DFT results

[SevenNet-0 (machine-learned potential)] In2Sr2O5 (#12): Hill-averaged shear modulus G_H = 41.91 GPa, E_VRH = 111.4 GPa, ν_H = 0.329, longitudinal wave velocity of the polycrystalline aggregate = 5.307 km/s, polycrystalline transverse sound velocity = 2.679 km/s, Debye characteristic temperature from elastic data = 360.0 K
[DFT (PBEsol)] Sn6CuCo (#148), (10-10) facet, 3.5 Å film: γ_surf = 0.66 J m⁻²
[HSE06 hybrid DFT] Pt2SSe3, As substituting for Se (site 2 of 2) in a sheet, 1 in 12 (remark: doubtful): work function φ = 5.71 eV
[r²SCAN+SOC] Ru2CaC2 (#139): average volume per atom = 14.2 A^3/atom
[MS0] Rh8ReNb7 (#69), close pair: DOS within ~0.4 eV of E_F = 0.728 states/eV per atom
[DFT (PBEsol)] Zn3Hg3Se2Te4 (#25): average volume per atom = 29.1 A^3/atom
[r²SCAN+rVV10] Ni3Pt2Fe3Mn2 (#99), (110) facet, 7.3 Å film (remark: not the ground state): work function φ = 4.68 eV
[DFT (PBEsol)] AlAuTi (#194), (11-20) facet, 8.8 Å film: work function φ = 4.67 eV
[HSE06 hybrid DFT] AlB2-type vanadium diboride (#191), (10-11) facet, 15.6 Å film: theoretical bandgap energy = 0.00 eV; vs observed: bulk VB2 (P6/mmm): band gap = 0 eV (a metal, no gap)
[DFT (PBEsol)] hcp cobalt, Ta(Co), 1 in 36: substitution energy = -0.21 eV
[rVV10] TiZrHfTe6 (#156), Bi(Hf), 1 in 4: DOS within ~0.4 eV of E_F = 0.449 states/eV per atom
[r²SCAN+D3(BJ)] InSbSe (#6), nanosheet, 1 layer (remark: doubtful): electron affinity χ = 3.68 eV
[WC] Mg2Au3Cu (Cmmm), (010) surface, 20.2 Å film (remark: doubtful: it includes the strain energy of another functional's geometry): γ_surf = 1.24 J m⁻²
[TM] Ir4La3P4 (#71), V(La) (q = 0) (14-fold site), 33-atom cell: DOS within ~0.4 eV of E_F = 0.442 states/eV per atom
[HSE06 hybrid DFT] SnTaSe2 (#187), (11-20) facet, 8.5 Å film: DOS within ~0.2 eV of E_F = 0.267 states/eV per atom
[DFT (PBEsol)] manganese (#217), substitutional vanadium dopant (site 1 of 4), 1 in 29: spin polarization around the Fermi energy = 1.15 %